{"compound": "ScPtNiGe₂ (scandium platinum nickel germanide)", "space_group": "I4̄m2, #119", "method": "PBEsol", "DOS near E_F (about ±0.2 eV) [states/eV per atom]": 0.771}
{"compound": "Mo₂S₂SeTe", "space_group": "P3m1, #156", "method": "MACE-MPA-0+D3(BJ) (machine-learned potential)", "lowest zone-center optical phonon frequency (negative if imaginary) [cm^-1]": 20.02}
{"compound": "RuCoSi₄ (ruthenium cobalt silicide)", "space_group": "R3̄m, #166", "system": "5 GPa", "method": "r2SCAN", "volume per atom [Å3/atom]": 13.3}
{"compound": "Zr₃PdSi₃ (zirconium palladium silicide)", "space_group": "C2/m, #12", "method": "r2SCAN", "volume per atom [Å3/atom]": 17.3}